Computed values

- baddeleyite (ZrO$_2$), nearest-neighbor V$_{\mathrm{Zr}}$–Cl$_{\mathrm{O}}$ pair, charge -1, at a 3-fold site of O, C1 symmetry: DFT-r2SCAN length of the defect's Cl-O bond 1.668 angstrom, total magnetic moment (spin contribution) 0 Bohr magnetons